DFT results

dissociative ionization of gaseous W(PF3) to W + PF3⁺ + 2 e⁻ by electron impact
functional: r2SCAN-D4//ωB97X-D3(BJ)
remark: not checked against measurements; includes a large, rough spin-orbit shift; a ground state's spin is unsure
thermodynamic energy threshold E_thr at 0 K: 12.10 eV

gas-phase ion-pair formation e⁻ + 1,4-C6H4F2 → C6H4F⁺ (SMILES Fc1cc[c]cc1) + F⁻ + e⁻, parent molecule: 1,4-difluorobenzene
functional: CCSD(T)//ωB97X-D3(BJ)
remark: not checked against measurements
thermodynamic energy threshold E_thr at 0 K: 10.65 eV

the gas-phase dissociative electron attachment e⁻ + GeH2(CF3) → GeH2 + CF3⁻
functional: CCSD(T)//ωB97X-D3(BJ)
remark: not checked against measurements
thermodynamic energy threshold E_thr at 0 K: 0.33 eV

gas-phase ion-pair formation e⁻ + AlMe(OAc) → AlMe⁺ + OAc⁻ + e⁻
functional: CCSD(T)//ωB97X-D3(BJ)
remark: not checked against measurements
thermodynamic energy threshold E_thr at 0 K: 8.83 eV

the gas-phase dissociative ionization e⁻ + ZrO2 → ZrO⁺ + O + 2 e⁻
functional: ωB97M-V//ωB97X-D3(BJ)
remark: not checked against measurements
thermodynamic energy threshold E_thr at 0 K: 13.07 eV

the gas-phase dissociative electron attachment e⁻ + AuCl(N2) → Au(N2)⁻ + Cl
functional: B2GP-PLYP-D3(BJ)//ωB97X-D3(BJ)
remark: not checked against measurements
thermodynamic energy threshold E_thr at 0 K: 1.92 eV

the gas-phase dissociative ionization e⁻ + WH6 → WH5 + H⁺ + 2 e⁻
functional: r2SCAN-D4//ωB97X-D3(BJ)
remark: not checked against measurements
thermodynamic energy threshold E_thr at 0 K: 16.32 eV

the gas-phase dissociative ionization e⁻ + Si(O)Me → SiMe + O⁺ + 2 e⁻
functional: r2SCAN-D4//ωB97X-D3(BJ)
remark: not checked against measurements
thermodynamic energy threshold E_thr at 0 K: 20.00 eV

gas-phase dissociative electron attachment e⁻ + Ta(NEt)H3 → Ta(NEt)H2⁻ + H
functional: ωB97M-V//ωB97X-D3(BJ)
remark: not checked against measurements; a ground state's spin is unsure
thermodynamic energy threshold E_thr at 0 K: 2.60 eV

gas-phase dissociative electron attachment e⁻ + GaMe(OEt) → GaMe + OEt⁻
functional: ωB97M-V//ωB97X-D3(BJ)
remark: not checked against measurements
thermodynamic energy threshold E_thr at 0 K: 0.62 eV

gas-phase EI fragmentation SiF2I2 + e⁻ → [SiFI2]⁺ + F + 2e⁻
functional: B2GP-PLYP-D3(BJ)//ωB97X-D3(BJ)
remark: not checked against measurements
thermodynamic energy threshold E_thr at 0 K: 13.87 eV

dissociative electron attachment to gas-phase Hf(SiH3)Cl3 producing HfCl3⁻ and SiH3
functional: ωB97M-V//ωB97X-D3(BJ)
remark: not checked against measurements
thermodynamic energy threshold E_thr at 0 K: 1.34 eV

gas-phase dissociative ionization e⁻ + AlMe2(OiPr) → AlMe2 + OiPr⁺ (rearranged) + 2 e⁻
functional: B2GP-PLYP-D3(BJ)//ωB97X-D3(BJ)
remark: not checked against measurements
thermodynamic energy threshold E_thr at 0 K: 10.70 eV

dissociative ionization of gaseous CrCl by electron impact to form Cr⁺ + Cl + 2 e⁻
functional: PBE0-D3(BJ)//ωB97X-D3(BJ)
remark: not checked against measurements
thermodynamic energy threshold E_thr at 0 K: 10.83 eV

the gas-phase dissociative electron attachment e⁻ + ReO3(OMe) → ReO3 + OCH3⁻
functional: ωB97M-V//ωB97X-D3(BJ)
remark: not checked against measurements
thermodynamic energy threshold E_thr at 0 K: 2.61 eV

the gas-phase dissociative electron attachment e⁻ + ZnMe(NSi2H6) → ZnMe + NSi2H6⁻
functional: ωB97M-V//ωB97X-D3(BJ)
remark: not checked against measurements
thermodynamic energy threshold E_thr at 0 K: 1.10 eV

gas-phase ion-pair dissociation e⁻ + SnOCl2 → SnOCl⁺ (rearranged) + Cl⁻ + e⁻
functional: CCSD(T)//ωB97X-D3(BJ)
remark: not checked against measurements
thermodynamic energy threshold E_thr at 0 K: 8.07 eV

the gas-phase ion-pair formation e⁻ + Sn(OAc) → Sn⁺ + OAc⁻ + e⁻
functional: r2SCAN-D4//ωB97X-D3(BJ)
remark: not checked against measurements
thermodynamic energy threshold E_thr at 0 K: 8.23 eV

Cl⁻ formation from gaseous HfCl2(OH)2 by electron-induced ion-pair dissociation, leaving HfCl(OH)2⁺
functional: ωB97M-V//ωB97X-D3(BJ)
remark: not checked against measurements
thermodynamic energy threshold E_thr at 0 K: 8.62 eV

the gas-phase ion-pair formation e⁻ + TaCl3(OH) → TaCl3⁺ + OH⁻ + e⁻
functional: PBE0-D3(BJ)//ωB97X-D3(BJ)
remark: not checked against measurements
thermodynamic energy threshold E_thr at 0 K: 10.79 eV

H atom elimination from SiH(OSiH3) upon gas-phase electron capture to leave the Si(OSiH3)⁻ anion
functional: ωB97M-V//ωB97X-D3(BJ)
remark: not checked against measurements
thermodynamic energy threshold E_thr at 0 K: 2.52 eV

gas-phase ion-pair formation e⁻ + Cu(nacnac)(PH3) → Cu(PH3)⁻ (as loosely held pieces) + nacnac⁺ (rearranged) + e⁻, nacnac: N,N'-dimethyl-2,4-pentanediiminato
functional: B2GP-PLYP-D3(BJ)//ωB97X-D3(BJ)
remark: not checked against measurements
thermodynamic energy threshold E_thr at 0 K: 8.09 eV

gas-phase dissociative ionization e⁻ + SiMe2(SH) → SiMe2⁺ + SH + 2 e⁻
functional: CCSD(T)//ωB97X-D3(BJ)
remark: not checked against measurements
thermodynamic energy threshold E_thr at 0 K: 10.65 eV

gas-phase dissociative electron attachment e⁻ + SbH2Me → SbH2⁻ + CH3
functional: PBE0-D3(BJ)//ωB97X-D3(BJ)
remark: not checked against measurements
thermodynamic energy threshold E_thr at 0 K: 1.06 eV

the gas-phase dissociative electron attachment e⁻ + RhF(NH2) → RhF + NH2⁻
functional: PBE0-D3(BJ)//ωB97X-D3(BJ)
remark: not checked against measurements; a ground state's spin is unsure
thermodynamic energy threshold E_thr at 0 K: 2.32 eV

process C2Cl4(g) + e⁻ → CCl2CCl(g) + Cl⁺(g) + 2e⁻, parent molecule: tetrachloroethylene
functional: ωB97M-V//ωB97X-D3(BJ)
thermodynamic energy threshold E_thr at 0 K: 16.84 eV

gas-phase EI fragmentation RuClBr2 + e⁻ → [RuClBr]⁺ + Br + 2e⁻
functional: PBE0-D3(BJ)//ωB97X-D3(BJ)
remark: not checked against measurements
thermodynamic energy threshold E_thr at 0 K: 11.46 eV

gas-phase dissociative electron attachment e⁻ + TeMe(SiH3) → TeMe + SiH3⁻
functional: CCSD(T)//ωB97X-D3(BJ)
remark: not checked against measurements
thermodynamic energy threshold E_thr at 0 K: 1.18 eV

SnCl3⁺ + NSi2H6 + 2e⁻ channel in electron ionization of gas-phase SnCl3(NSi2H6)
functional: ωB97M-V//ωB97X-D3(BJ)
remark: not checked against measurements
thermodynamic energy threshold E_thr at 0 K: 11.99 eV

the gas-phase ion-pair formation e⁻ + Co(C2Me2)(CO)(NO) → Co(C2Me2)(NO)⁻ + CO⁺ + e⁻, C2Me2: 2-butyne
functional: ωB97M-V//ωB97X-D3(BJ)
remark: not checked against measurements; spin-contaminated
thermodynamic energy threshold E_thr at 0 K: 14.34 eV

gas-phase ion-pair formation e⁻ + isoprene → CH2CHC(CH2)2⁺ (rearranged) + H⁻ + e⁻, parent molecule: 2-methyl-1,3-butadiene
functional: CCSD(T)//ωB97X-D3(BJ)
remark: not checked against measurements
thermodynamic energy threshold E_thr at 0 K: 11.22 eV

the gas-phase ion-pair formation e⁻ + AlCl3(thf) → AlCl3⁻ + THF⁺ + e⁻, thf: tetrahydrofuran
functional: PBE0-D3(BJ)//ωB97X-D3(BJ)
remark: not checked against measurements
thermodynamic energy threshold E_thr at 0 K: 9.16 eV